crystal, case, method, remark, result
homogeneous gas-phase silylation step TiBr4 + Si2H6 → Ti(SiH3)Br3 + SiH3Br, -, ωB97X-D3(BJ), -, "entropy of activation at 298 K and 1 bar (singlet pathway, from separated reactants) -166.2 J/(mol K); ZPE contribution to ΔH‡ relative to the separated reactants on the singlet surface 6.6 kJ mol⁻¹"
amorphous MoO3 with 4.1 OH/nm² (model of the native oxide on Mo), "reaction O-H* + HfCl4 → O-HfCl3* + HCl at a full inhibitor layer of 3-hexyne (bound by hexyne + H* → C6H11*; 2.7 per nm²), simulation cell cross-section 1.46 nm²", optB88-vdW//r2SCAN+rVV10, not checked against measurements; one patch of a glass that a learned potential made, net reaction energy with reactants and products at infinite separation 0.41 eV
w-AlN:Lu with Lu at 25% of cation sites, "zero pressure, one Al36Lu12N48 SQS", LDA, the same calculation in HSE06 missed its lab check, computed band gap (counting any defect levels) 3.29 eV
the gas-phase reaction ZrF4(NHMe2) → ZrF4 + HNMe2, -, r2SCAN-D4//PBE0-D3(BJ), not checked against measurements, reaction enthalpy for bond cleavage at 298 K 106.2 kJ mol⁻¹